Simulation summary

Task: estimate the r²SCAN+rVV10 result for AlCl3 adsorbed on a freestanding MoS2 monolayer with one S vacancy per 16 top-layer S sites (coverage 0.72 per nm², intact).
Answer: shortest bond from adsorbate Al to surface S 2.50 Å and largest change in Al-Cl bond length on adsorption 0.040 Å